Calculations on a surface Hf atom (bonded to 5 O and N, and to O of the adsorbate; 1.2 Å below the adsorbate-free surface's top heavy atom) beside intact adsorbed CO2 on amine-functionalized monoclinic HfO2(001) bearing 3.8 bridging NH2 and 3.8 bridging OH groups per square nanometer (θ = 0.95 nm⁻²) with r2SCAN+rVV10 (remark: the surface is metastable, as it has a lower form; at best metastable, as a reacted form is lower) yield a smallest bond length d(Hf–O) of 2.06 Å, a maximum bond distance r_max(Hf–O) of 2.22 Å, a Hf-N bond distance of 2.23 Å and an interatomic distance of the Hf-O bond (substrate to adsorbate) of 2.18 Å.